Pt₃Cu₂Al₁₀ (I4/mmm, #139), neutral hydrogen interstitial, 30-atom simulation cell, with respect to the elemental phases by r²SCAN → formation energy 0.6 eV
ScGeNbO₆ (P4₂nm, #102), neutral germanium-on-niobium antisite defect, 36-atom simulation cell, with respect to the elemental phases by GGA-PBEsol (remark: doubtful) → formation energy 5.5 eV
Ti₅Mn₄Co (P4/mmm, #123), neutral titanium vacancy (site 1 of 3), 40-atom simulation cell, with respect to the elemental phases by r²SCAN+rVV10 (remark: doubtful: it includes the strain energy of another functional's geometry) → formation energy 2.9 eV
RuPt₄Cu₂Al (P4/mmm, #123), neutral copper vacancy (next to 4 Al and 8 Pt), 32-atom simulation cell, with respect to the elemental phases by MACE-MPA-0 (machine-learned potential) → formation energy 0.9 eV
Sn₃Te₄ (R-3m, #166), neutral tellurium self-interstitial, 28-atom host supercell, Sn-rich regime by LDA (remark: doubtful: it includes the strain energy of another functional's geometry) → formation energy 0.3 eV
YFe2GeP (I4mm), neutral Ge-on-P antisite, 25-atom cell, from the pure elements by WC (remark: doubtful: it includes the strain energy of another functional's geometry) → formation energy 1.6 eV
ordered Mg₀.₅Hg₀.₅SnSe₂ (P2/m, #10), neutral tin vacancy (site 1 of 2), 32-atom simulation cell, with respect to the elemental phases by PET-OMAD-S (machine-learned potential) → formation energy 1.0 eV
Ta₄Al₂CN (P-3m1, #164), neutral nitrogen vacancy, 32-atom simulation cell, with respect to the elemental phases by HSE (remark: doubtful: it includes the strain energy of another functional's geometry) → formation energy 1.8 eV
Sc₃InAl₂N₆ (P2/m, #10), neutral aluminum vacancy, 24-atom simulation cell, with respect to the elemental phases by HSE (remark: doubtful: it includes the strain energy of another functional's geometry) → formation energy 6.1 eV
Sc₈InS₄ (I4/m, #87), neutral scandium self-interstitial, 26-atom simulation cell, with respect to the elemental phases by HSE (remark: doubtful: it includes the strain energy of another functional's geometry) → formation energy 3.3 eV
ordered In₀.₅Al₀.₅P₀.₅As₀.₅ (I2₁2₁2₁, #24), neutral aluminum vacancy, 32-atom simulation cell, with respect to the elemental phases by vdW-DF2 (remark: doubtful: it includes the strain energy of another functional's geometry) → formation energy 3.8 eV
Hf₈Al₄CN₃ (P-3m1, #164), neutral nitrogen vacancy (site 1 of 2), 48-atom simulation cell, with respect to the elemental phases by PET-OMAD-S (machine-learned potential) → formation energy 4.2 eV
Mg₂Pb₅S₇ (C2/m, #12), neutral sulfur vacancy (site 3 of 4), 42-atom simulation cell, with respect to the elemental phases by LDA (remark: doubtful: it includes the strain energy of another functional's geometry) → formation energy 2.4 eV
Ga₂AlN₃ (Pm, #6), neutral gallium vacancy (site 1 of 4), 48-atom simulation cell, with respect to the elemental phases by r²SCAN → formation energy 7.4 eV
CoPt2Al4 (R-3m), neutral Al-on-Pt antisite, 28-atom cell, from the pure elements by PET-OMat-S (machine-learned potential) → formation energy 3.1 eV
ordered GaAs₀.₃₇₅Sb₀.₆₂₅ (Amm2, #38), neutral gallium-on-arsenic antisite defect (site 2 of 2), 32-atom simulation cell, with respect to the elemental phases by r²SCAN+D3(BJ) → formation energy 1.7 eV
SrMgPd₅P₂ (P4/mmm, #123), neutral magnesium-on-strontium antisite defect, 36-atom simulation cell, with respect to the elemental phases by GGA-PBEsol → formation energy 1.3 eV
SrTa₂O₆ (P4/mmm, #123), neutral strontium self-interstitial, 36-atom simulation cell, with respect to the elemental phases by GGA-PBEsol → formation energy -2.8 eV
CsTlZn₂Sb₂ (P-3m1, #164), neutral zinc-on-antimony antisite defect, 24-atom simulation cell, with respect to the elemental phases by vdW-DF-C09 (remark: doubtful: it includes the strain energy of another functional's geometry) → formation energy 2.2 eV
SrY₄Se₅ (R-3m, #166), neutral yttrium vacancy (site 1 of 2), 30-atom simulation cell, with respect to the elemental phases by GGA-PBEsol → formation energy 1.2 eV
AgIn₄SbSe₈ (R3m, #160), neutral antimony-on-indium antisite defect (4-fold site), 28-atom simulation cell, with respect to the elemental phases by r²SCAN+SOC (remark: doubtful: it includes the strain energy of another functional's geometry) → formation energy 1.5 eV
ordered LaNiGe₀.₅Si₀.₅ (P4mm, #99), neutral nickel vacancy, 24-atom simulation cell, with respect to the elemental phases by r²SCAN → formation energy 1.3 eV
B6P5Sb (Cm), neutral Cu interstitial, 48-atom cell, from the pure elements by optB88-vdW (remark: doubtful: it includes the strain energy of another functional's geometry) → formation energy 4.4 eV
Li₂MnTeO₆ (C2, #5), neutral lithium vacancy (6-fold site), 30-atom simulation cell, with respect to the elemental phases by r²SCAN → formation energy 4.5 eV